Calculated properties

Sr2Au3Ag in Cm
functional: HSE06
D(E) averaged from about 0.4 eV below to about 0.4 eV above E_F: 0.277 states/eV per atom

rhombohedral Mg-Ag-Al compound Mg₃Ag₄Al in #166, aluminum-site cadmium (Cd_Al), 1 of 4 replaced
functional: HISS
D(E) averaged from about 0.4 eV below to about 0.4 eV above E_F: 0.230 states/eV per atom

tetragonal Mg-Zr-Cu compound MgZr₄Cu in #123, magnesium-site gold (Au_Mg), 1 of 4 replaced
functional: v2-sregTM
D(E) averaged from about 0.4 eV below to about 0.4 eV above E_F: 0.867 states/eV per atom

Sc3Rh7P4 in C2/m
functional: r2SCAN
D(E) averaged from about 0.4 eV below to about 0.4 eV above E_F: 0.502 states/eV per atom

Mo3PtSe3STe4 in Cm
functional: PBEsol
D(E) averaged from about 0.4 eV below to about 0.4 eV above E_F: 0.371 states/eV per atom
energy relative to the composition-weighted average of Mo₃PtS₄Te₄ and Mo₃PtSe₄Te₄ in their R3m forms: 1.464 meV atom⁻¹

trigonal yttrium copper arsenide (YCu₂As₂) in #164, neutral arsenic-site vacancy (V_As), periodic cell with 30 atoms
functional: PBEsol
D(E) averaged from about 0.4 eV below to about 0.4 eV above E_F: 0.349 states/eV per atom

hR24-tungsten triboride in #166
functional: r2SCAN
D(E) averaged from about 0.4 eV below to about 0.4 eV above E_F: 0.093 states/eV per atom

orthorhombic Ti-Nb compound Ti₅Nb₄ in #69
functional: r²SCAN+D3(BJ)
D(E) averaged from about 0.4 eV below to about 0.4 eV above E_F: 1.540 states/eV per atom

tetragonal La-Ag-Bi compound La₂AgBi in #123, neutral bismuth-site vacancy (V_Bi), periodic cell with 32 atoms
functional: r2SCAN
D(E) averaged from about 0.4 eV below to about 0.4 eV above E_F: 0.939 states/eV per atom

tetragonal Sr-Pd-Ag compound Sr₂PdAg in #123
functional: r²SCAN+SOC
D(E) averaged from about 0.4 eV below to about 0.4 eV above E_F: 0.467 states/eV per atom

rhombohedral palladium gold tin antimonide (Pd₃AuSn₂Sb₆) in #148
functional: r²SCAN+SOC
D(E) averaged from about 0.4 eV below to about 0.4 eV above E_F: 0.427 states/eV per atom

tetragonal Fe-Pt-Ni compound FePtNi₂ in #119
functional: PBEsol
D(E) averaged from about 0.4 eV below to about 0.4 eV above E_F: 1.059 states/eV per atom
spin polarization near the Fermi level: -34.92 %
polycrystalline shear modulus in the Voigt-Reuss-Hill approximation: 98.14 GPa
Young's modulus (Voigt–Reuss–Hill average): 257.9 GPa
C11: 308.8 GPa
C12: 192.9 GPa

tetragonal Nb-Ru-Ir compound NbRuIr₂ in #123
functional: r2SCAN
D(E) averaged from about 0.4 eV below to about 0.4 eV above E_F: 0.657 states/eV per atom

trigonal Ru-Co-Cu compound Ru₄Co₉Cu in #156
functional: PBEsol
D(E) averaged from about 0.4 eV below to about 0.4 eV above E_F: 1.143 states/eV per atom
spin polarization near the Fermi level: -14.06 %
polycrystalline shear modulus in the Voigt-Reuss-Hill approximation: 125.0 GPa
Young's modulus (Voigt–Reuss–Hill average): 323.5 GPa
C11: 456.5 GPa
C12: 198.2 GPa

tetragonal Yb-Ga-Al compound YbGa₂Al₂ in #139, neutral aluminum antisite on the ytterbium site (Al_Yb), periodic cell with 25 atoms
functional: HSE06
D(E) averaged from about 0.4 eV below to about 0.4 eV above E_F: 0.262 states/eV per atom

V2Cl3Br3 in P-62m
functional: rev-vdW-DF2
D(E) averaged from about 0.4 eV below to about 0.4 eV above E_F: 0.619 states/eV per atom
spin polarization near the Fermi level: 82.78 %
largest atomic spin magnetic moment: 1.865 μ_B

tetragonal Ta-Co compound TaCo₈ in #139, neutral cobalt-site vacancy (V_Co) (next to 10 Co and 2 Ta), periodic cell with 27 atoms
functional: r²SCAN+rVV10
D(E) averaged from about 0.4 eV below to about 0.4 eV above E_F: 0.816 states/eV per atom
spin polarization near the Fermi level: -57.50 %
total spin moment m_s of the cell: 34.31 μ_B
largest atomic spin magnetic moment: 1.763 μ_B

hexagonal zirconium cobalt silicide (ZrCo₃Si₂) in #191, neutral cobalt-site vacancy (V_Co), periodic cell with 36 atoms
functional: r2SCAN
D(E) averaged from about 0.4 eV below to about 0.4 eV above E_F: 0.612 states/eV per atom

Co2FeAl in Fm-3m, Sn substituting for Co, 1 in 16
functional: HSE06
D(E) averaged from about 0.4 eV below to about 0.4 eV above E_F: 0.147 states/eV per atom
spin polarization near the Fermi level: 57.25 %
total spin moment m_s of the cell: 45 μ_B
largest atomic spin magnetic moment: 3.285 μ_B

monoclinic tungsten diarsenide in #12, neutral potassium interstitial defect (Kᵢ), periodic cell with 36 atoms
functional: r2SCAN
D(E) averaged from about 0.4 eV below to about 0.4 eV above E_F: 0.396 states/eV per atom

Ba7Al10 in R-3m, Zn substituting for Al (site 2 of 3), 1 in 20
functional: BEEF-vdW
D(E) averaged from about 0.4 eV below to about 0.4 eV above E_F: 0.514 states/eV per atom

yuanjiangite (AuSn)
functional: PBEsol+SOC
D(E) averaged from about 0.4 eV below to about 0.4 eV above E_F: 0.351 states/eV per atom

trigonal titanium tantalum tungsten nitride (TiTa₂WN₄) in #156, tantalum-site niobium (Nb_Ta) (site 1 of 2), 1 of 8 replaced
functional: r²SCAN+SOC
D(E) averaged from about 0.4 eV below to about 0.4 eV above E_F: 0.242 states/eV per atom

tetragonal Ti-Ir-Rh compound Ti₂IrRh₅ in #139
functional: r2SCAN
D(E) averaged from about 0.4 eV below to about 0.4 eV above E_F: 0.823 states/eV per atom
energy relative to the composition-weighted average of TiIr₃ and TiRh₃ in their Pm-3m forms: -3.157 meV atom⁻¹